Computed values

compound	case	functional	remark	peak force opposing NH3 ejection [eV/Å]	upward displacement of the NH3 at maximum restoring force [Å]	outgoing polar angle θ_out of NH3 at the point of escape [deg]	in-plane translational energy of NH3 on leaving the surface [eV]	ro-vibrational KE of NH3 upon detachment from the surface [eV]	substrate kinetic energy as NH3 escapes from the surface [eV]
rearranged form of amorphous Si3N4 with NH2 and NH, then modified (added HCl: 3.4 per nm²)	recoil ejection of NH3 from the surface, kick along the outward normal to the group NH3 as a whole, which has 1 N-Si bond to the surface and whose N lies 2.00 Å below the highest atom, 1.16 nm² cell at 0 K, one trajectory after a recoil of 4.206 eV	r2SCAN molecular dynamics	may be off, as the trajectory didn't conserve energy well; a learned potential made the glass	3.06	0.44	27	0.06	0.13	0.75